Calculated properties

| Crystal | Space group | System | Method | Remark | Result | measured |
|---|---|---|---|---|---|---|
| Be3Cd2Zn2Te7 | R3m | - | HLE16 | - | directional harmonic mean hole mass ⟨1/mh*⟩⁻¹ 0.552 m_0 | - |
| AgSrSi3 | Fmm2, no. 42 | - | HISS | - | volume 19.6 Å³/atom | - |
| ZnCuPtSc | I-4m2, no. 119 | at the lattice parameters of ScPtPdZn | MACE-MPA-0 (machine-learned potential) | - | lowest zone-center optical phonon frequency (negative if imaginary) 86.79 1/cm | - |
| Bi2O2Se | I4/mmm | - | PET-OMat-S (machine-learned potential) | - | lowest zone-center optical phonon frequency (negative if imaginary) 28.84 1/cm | - |
| chalcopyrite BeSiN2 | - | - | MS0 | - | E_f -1.32 eV/atom | - |
| N | P63/mmc, no. 194 | uniaxial [11-20] strain of +4.5%, laterally clamped | r²SCAN+D3(BJ) | - | E_strain -1.318 meV atom⁻¹; uniaxial stress (tension positive) 0.227 GPa | - |
| Al3PAsSb | Cm, no. 8 | - | HSE | - | volume 24.1 Å³/atom | - |
| Y2ZnMg3Si4 | Fmmm, no. 69 | - | HSE12 | doubtful: the cell and its end members may not have kept one structure | formation energy referenced to the P4/mmm phases of Mg2YSi2 and Zn2YSi2 1.965 meV atom⁻¹ | - |
| Sc2S3 | R-3c, no. 167 | - | SCAN+rVV10 | - | calculated bandgap 1.92 eV | Sc2S3 (Fddd): band gap 2.8 eV |
| BiYK2S4 | P2/m, no. 10 | uniaxial [100] strain of +2.25%, laterally clamped | HSE | - | calculated minimum direct band gap 2.981 eV; E_strain 3.766 meV atom⁻¹; uniaxial stress (tension positive) 1.987 GPa | - |
| YTiInAl | P4mm | - | GGA-PBEsol | not the ground state | second-order elastic constant C33 111.7 GPa; second-order elastic constant C44 54.63 GPa; max. atomic spin moment ms 0.644 Bohr magnetons | - |
| ZrAg2SeTe2 | Cmc21, no. 36 | - | r²SCAN | - | E_f -0.62 eV/atom | - |